Computed values

BaSr3Au2 (C2/m, #12) | r2SCAN | worst-axis resistivity scaling figure of merit ρ0 × λ: 47.0 ×10⁻¹⁶ Ω m² | transport spin polarization Pt: -6 %
Sc6PdIn5 (Cmmm) | r2SCAN | worst-axis resistivity scaling figure of merit ρ0 × λ: 22.7 ×10⁻¹⁶ Ω m²